{"compound": "Mn₄V₃TiB₄", "space_group": "Amm2", "method": "DFT-PBEsol", "remark": "doubtful: the cell and its end members may not have kept one structure", "ΔE_mix vs. Fmmm VMnB and Fmmm TiMnB [meV/atom]": 2.030}